Simulation summary

MgAl [Pmmm, No. 47] by HSE12 => density of states within about 0.4 eV of the Fermi level 0.318 states/eV per atom
TiMo3Se2Te6 [P3m1, No. 156], [1-100] axis strained uniaxially by +2% by LAK => density of states within about 0.4 eV of the Fermi level 0.226 states/eV per atom
NbVPt3Zn [I4/mmm, No. 139] by AM05 => density of states within about 0.4 eV of the Fermi level 0.616 states/eV per atom
PtAu [P4/nmm], 4 + 4 superlattice by LDA => density of states within about 0.4 eV of the Fermi level 0.819 states/eV per atom
AuIn4 [Ccce, No. 68] by PBEsol+D3(BJ) => density of states within about 0.4 eV of the Fermi level 0.396 states/eV per atom
Ag3Si [C2/m, No. 12] by PBEsol => density of states within about 0.4 eV of the Fermi level 0.329 states/eV per atom, highest zone-centre vibration of the computed cell 247.7 cm⁻¹
La4NiPt3Zn2 [Cm, No. 8] by AM05 => density of states within about 0.4 eV of the Fermi level 0.717 states/eV per atom
Ti3W3Al2C4 [P3m1, No. 156] by HSE06 => density of states within about 0.4 eV of the Fermi level 0.302 states/eV per atom
HfZrV2Sn2 [Cmcm] by HSE03 => density of states within about 0.4 eV of the Fermi level 0.503 states/eV per atom
Sc2PS [C2/m, No. 12] by r²SCAN => density of states within about 0.4 eV of the Fermi level 0.377 states/eV per atom, highest zone-centre vibration of the computed cell 359.6 cm⁻¹
MoPbO2 [C2/m, No. 12] by rVV10 => density of states within about 0.4 eV of the Fermi level 0.541 states/eV per atom, shear modulus (Hill average) 21.46 GPa, Young's modulus (Hill average) 59.71 GPa, highest zone-centre vibration of the computed cell 438.9 cm⁻¹, largest spin moment on one atom 1.625 μB, Poisson's ratio (Hill average) 0.391
InAlGa2P2Bi2 [Amm2, No. 38] by GAM => density of states within about 0.4 eV of the Fermi level 0.156 states/eV per atom, energy of mixing from InGa3P2Bi2 and InAl3P2Bi2 in the Amm2 structure 3.014 meV/atom
WTiSe3Te [P3m1] by r2SCAN+rVV10 => density of states within about 0.4 eV of the Fermi level 0.355 states/eV per atom
RhPt5 [P4/mmm] by r²SCAN => density of states within about 0.4 eV of the Fermi level 1.491 states/eV per atom
TiTa3Zr2N6 [R32, No. 155] by HSE06 => density of states within about 0.4 eV of the Fermi level 0.307 states/eV per atom
TaNbPt2S6Se2 [Cm, No. 8], (001) in-plane biaxial strain of -3% by LDA => density of states within about 0.4 eV of the Fermi level 0.401 states/eV per atom
TiMo2AlC2 MAX phase by LDA => density of states within about 0.4 eV of the Fermi level 0.446 states/eV per atom
PdAgSn4 [P4/mmm] by rev-vdW-DF2 => density of states within about 0.4 eV of the Fermi level 0.499 states/eV per atom
Ta3CN2 [Ima2] by BEEF-vdW => density of states within about 0.4 eV of the Fermi level 0.233 states/eV per atom
HfIrCoIn [Imm2] by PBEsol => density of states within about 0.4 eV of the Fermi level 0.460 states/eV per atom, spin polarisation near the Fermi level 25.73 %, highest zone-centre vibration of the computed cell 195.7 cm⁻¹, largest spin moment on one atom 0.976 μB
Hf3MoSSe5Te2 [Pm, No. 6] by LDA => density of states within about 0.4 eV of the Fermi level 0.472 states/eV per atom
GaBAsSb [P3m1, No. 156] by WC (remark: doubtful) => density of states within about 0.4 eV of the Fermi level 0.141 states/eV per atom
TiSn3S6Te2 [P3m1, No. 156], [11-20] axis strained uniaxially by -1.5% by vdW-DF-cx => density of states within about 0.4 eV of the Fermi level 0.308 states/eV per atom
CaAg2Sn2 [Fmmm] by vdW-DF2 => density of states within about 0.4 eV of the Fermi level 0.446 states/eV per atom
MnBiSbO6 [P312, No. 149] by rMS-RPBEl => density of states within about 0.4 eV of the Fermi level 0.137 states/eV per atom, spin polarisation near the Fermi level 90.50 %, largest spin moment on one atom 4.529 μB
Ta3Fe3Ni3Al2Ga [Imm2, No. 44] by PBEsol => density of states within about 0.4 eV of the Fermi level 0.769 states/eV per atom, spin polarisation near the Fermi level -0.54 %, largest spin moment on one atom 0.896 μB, energy of mixing from TaFeNiAl and TaFeNiGa in the F-43m structure -0.370 meV/atom
perovskite-type Sc3BIn by WC => density of states within about 0.4 eV of the Fermi level 1.056 states/eV per atom
Ti2VRh9 [P-3m1, No. 164] by LDA => density of states within about 0.4 eV of the Fermi level 0.821 states/eV per atom
GeSi9C2 [Pmm2, No. 25], uniaxial [100] strain of +2.4%, laterally clamped by LDA => density of states within about 0.4 eV of the Fermi level 0.064 states/eV per atom
BaCaCu4Si4N2 [Cmmm] by PBEsol => density of states within about 0.4 eV of the Fermi level 0.298 states/eV per atom, highest zone-centre vibration of the computed cell 967.3 cm⁻¹
BaSrPd2Ge6 [Amm2] by SCAN+rVV10 => density of states within about 0.4 eV of the Fermi level 0.325 states/eV per atom, energy of mixing from BaPdGe3 and SrPdGe3 in the I4mm structure 2.304 meV/atom
W2V2Ge3Si5 [P4mm, No. 99] by vdW-DF3-opt1 => density of states within about 0.4 eV of the Fermi level 0.333 states/eV per atom